First-principles data

Compound & Symmetry & Method & Magnetic moment [μB per atom] \\
\hline
TiSnF8 & Cmmm & r2SCAN+rVV10 & 0.0 \\
Co$_{5}$MnTa$_{2}$B$_{2}$ & P4/mbm, tetragonal & DFT-PBE & 0.5 \\
Tl$_{2}$SiF$_{6}$ & Fm-3m, cubic & r2SCAN0 & 0.0 \\
YCa$_{2}$H$_{7}$ & Imm2, orthorhombic & r2SCANh & 0.0 \\
Pt$_{2}$NiMg & I4/mmm, tetragonal & DFT-PBE & 0.3 \\
TaTiLuO$_{6}$ & P2$_{1}$, monoclinic & DFT-PBE & 0.0 \\
K2BaHgSb2 & Pmc21 & r2SCAN+rVV10 & 0.0 \\
Cu$_{4}$Zr$_{3}$Ge$_{4}$ & Immm, orthorhombic & DFT-PBE & 0.0 \\